According to LDA, cubic RhNi7 intermetallic (Fm-3m) has a density of states within about 0.2 eV of the Fermi level of 1.856 states/eV per atom, a spin polarisation near the Fermi level of -55.64 % and a largest spin moment on one atom of 0.764 μB. At the r2SCAN level, tetragonal strontium cobalt silicide (SrCo2Si2) (I4/mmm) (cell parameters taken from SrCo2Ge2) shows a density of states within about 0.2 eV of the Fermi level of 0.495 states/eV per atom. According to PBEsol, rhombohedral Si2Al3 (R-3m) has a density of states within about 0.2 eV of the Fermi level of 0.391 states/eV per atom, a Drude plasma energy (mean over directions) of 12.11 eV, a Drude plasma energy (in the basal plane) of 12.23 eV, a Drude plasma energy (along c) of 11.87 eV, a resistivity times mean free path, ρλ (mean over directions) of 5.089 10⁻¹⁶ Ω m² and a resistivity times mean free path, ρλ (in the basal plane) of 5.046 10⁻¹⁶ Ω m². At the v2-sregTM level, ZnMg2 (I4/mcm) shows a density of states within about 0.2 eV of the Fermi level of 0.381 states/eV per atom. At the rMS-RPBEl level, ε-Co3N shows a density of states within about 0.2 eV of the Fermi level of 0.770 states/eV per atom, a spin polarisation near the Fermi level of -45.94 % and a largest spin moment on one atom of 1.139 μB. According to rev-vdW-DF2, AgCoP (F-43m) (on the lattice of RhCoP) has a density of states within about 0.2 eV of the Fermi level of 0.848 states/eV per atom, a mean Fermi velocity of 4.264 10⁵ m/s and a largest spin moment on one atom of 0.000 μB. In the lab, unstrained Mn3Ge (D0_22, I4/mmm) shows an ordered moment of 3.4 μB (for Mn, 298 K, composition Mn3.4Ge, site I). At the EV93 level, tetragonal manganese germanide (Mn3Ge) (I4/mmm) ((100) plane strained biaxially by +1%) (remark: not the ground state) shows a density of states within about 0.2 eV of the Fermi level of 0.554 states/eV per atom, a mean Fermi velocity of 2.915 10⁵ m/s, a spin polarisation near the Fermi level of -30.28 % and a largest spin moment on one atom of 2.039 μB. According to rev-vdW-DF2, cubic CdLaYAl intermetallic (F-43m) has a density of states within about 0.2 eV of the Fermi level of 0.829 states/eV per atom and a mean Fermi velocity of 2.843 10⁵ m/s.